First-principles data

Bi substituting for Te (site 1 of 3) in Ca6SeTe5 (C2/m) (1 in 20) was studied in PBEsol, where its substitution energy equals 2.66 eV.
Within r2SCAN, Au substituting for Hg (site 3 of 3) in Cd2Hg3Zn2Te7 (P1) (1 in 6) is found to have a substitution energy of 0.81 eV.
Within BEEF-vdW, the P<sub>B</sub> defect (site 1 of 2) in B<sub>6</sub>CrTa<sub>2</sub> (No. 191) (on 1 of 24 sublattice sites) (remark: doubtful: it includes the strain energy of another functional's geometry) is found to have a substitution energy of 4.33 eV.
Within MACE-MPA-0 (machine-learned potential), the Sn<sub>As</sub> defect in AsIn<sub>4</sub>NP<sub>2</sub> (No. 6) (on 1 of 4 sublattice sites) is found to have a substitution energy of 1.23 eV.
Se substituting for P (6-fold site) in KZn4P3 (R-3m) (1 in 12) was studied in MACE-MPA-0 (machine-learned potential), where its substitution energy equals -0.42 eV.
The Br<sub>Mg</sub> defect in MgO<sub>2</sub> (No. 205) (on 1 of 8 sublattice sites) was studied in HSE06 (remark: doubtful: it includes the strain energy of another functional's geometry), where its substitution energy equals 10.62 eV.
Within HSE06, Sc substituting for Hf in HfTiTe4 (Imma) (1 in 4) is found to have a substitution energy of -0.58 eV.
Within HSE06, the Cu<sub>Pd</sub> defect in Pd<sub>3</sub>Pt<sub>5</sub> (No. 166) (on 1 of 12 sublattice sites) (remark: doubtful: it includes the strain energy of another functional's geometry) is found to have a substitution energy of -0.63 eV.